Fm-3m ZrO2 (110)/Pnnm RuP2 (010) heterojunction; r²SCAN+rVV10 with HSE06 band edges; valence offset (film less substrate): -2.73 eV; conduction offset (film less substrate): 1.22 eV
Li (110) deposited on W-terminated CuAl2-structured W2B (001); r²SCAN+rVV10; work of separation: 2.32 J/m²; work of adhesion (at most twice the metal's surface energy): 1.10 J/m²; contact angle: 0 degrees; spacing: 2.34 Å
C2/c Pd5B2(100) on Pna21 CdP2(100); r²SCAN+rVV10; shortest distance across: 2.30 Å; interface dipole: 0.18 eV
TaIr3 on Si(001); r²SCAN with HSE06 band edges (remark: this method failed its lab check); electron barrier: 0.49 eV; hole barrier: 0.63 eV
Fm-3m CaF2 (111)/C2/m As2Te3 (100) heterojunction; r²SCAN+rVV10 with HSE06 band edges; valence offset (film less substrate): -4.71 eV; conduction offset (film less substrate): 4.12 eV
film of Pnma Sb2S3 (100) on P-4m2 AlInP2 (100) [zincblende (110)]; r²SCAN+rVV10; work of separation: 0.37 J/m²; shortest distance across: 2.12 Å; interface dipole: -0.06 eV
LaPd5/AlGaN2 (000-1) interface; r²SCAN; interface energy: 1.44 J/m²
Ru (0001) deposited on rock salt-structured SrO (110); r²SCAN+rVV10 (remark: this method failed a lab check: a work of adhesion's change between two substrates); work of separation: 1.36 J/m²; work of adhesion (at most twice the metal's surface energy): 1.36 J/m²; contact angle: 125 degrees
TiZn2/AlN (0001) interface; r²SCAN; interface energy: 1.92 J/m²
La5Si3/Ge (111) interface; r²SCAN with HSE06 band edges; electron barrier: 0.47 eV; hole barrier: 0.18 eV
ZrS2/ZrSeS vdW heterojunction; r²SCAN+rVV10; binding energy: 13.47 meV/Å²; spacing: 3.305 Å; interface dipole: 0.009 eV
film of Fm-3m CoSi2 (110) on Fm-3m K2Se (111); r²SCAN+rVV10 (remark: this method failed a lab check: work of separation); work of separation: 0.36 J/m²
Si(110)/SiO2 interface with interstitial F, abrupt model, 1.59·10¹⁴ at./cm²; HSE06 (remark: another sort of site lies lower; energies inside the insulator are largely the cost of charging the slab; an idealized interface; this method failed its lab check); energy relative to the main interface site (as an interstitial, in the interior of Si): 1.22 eV; energy relative to the main interface site (as an interstitial, in the interface): 0.00 eV; energy relative to the main interface site (in place of O, in the interface): -1.42 eV
In0.4375Al0.0625Ga0.5As/In0.75Ga0.25As0.3125P0.6875 on InP(001); HSE06 + SOC; electron barrier from the first layer into the second: 0.109 eV; hole barrier from the first layer into the second: 0.231 eV; computed first layer's gap: 0.751 eV; computed second layer's gap: 1.091 eV
film of P-3m1 HfTe2 (0001) on Fm-3m NaH (100); r²SCAN+rVV10 (remark: this method failed a lab check: work of separation); work of separation: 0.24 J/m²
R-3m PdCoO2(01-12) on Pnma SnSe(100); r²SCAN+rVV10; shortest distance across: 2.27 Å; interface dipole: 0.70 eV